Computed values

- C15 TiCo2 (Fd-3m), Ba substituting for Ti, 1 in 8: DFT-HSE06 N(E) within ~0.4 eV of E_F 0.792 states/eV per atom
- hexagonal Ga₃Sb₃Y₁₀ (P-62m), neutral Hᵢ center, 32-atom supercell: vdW-DF2 N(E) within ~0.4 eV of E_F 0.767 states/eV per atom